atomic B on the Si-terminated tetragonal MoSi2(112) surface, 1.2 B atoms per nm², energetically preferred site; rev-vdW-DF2; frequency ν of the softest of the three localized B modes with the host held fixed: 345 cm^-1; middle of the three vibrational frequencies of B (host atoms fixed): 395 cm^-1; highest of the three vibrational frequencies of B (host atoms fixed): 647 cm^-1